Simulation summary

gas-phase dissociative ionization e⁻ + GaMe2(NMe3) → GaMe2⁺ + NMe3 + 2 e⁻ by PBE0-D3(BJ)//ωB97X-D3(BJ) (remark: not checked against measurements) => reaction threshold energy from thermochemistry at 0 K 6.62 eV